{"compound": "Ag2In2GeO6", "space_group": "C2/m", "system": "F(O) defect (4-fold site), 1/18 substitution", "method": "r²SCAN", "lattice constant a [Å]": 5.453, "lattice constant b [Å]": 9.532, "lattice constant c [Å]": 6.192, "mean distance from the doped site to its 4 nearest neighbours [Å]": 2.362, "change in volume per atom [%]": 0.344}